formula, system, theory, remark, formed Si-O bond length in the final state (FS) [Å], formed H-O bond length in the final state (FS) [Å]
"a-SiO2 surface, OH coverage 4.1 nm⁻²", "reaction O-H* + SiH2I2 → O-SiH2I* + HI (first ligand exchange), 1.45 nm² supercell", r²SCAN+rVV10, one patch of a glass that a learned potential made, 1.66, 0.97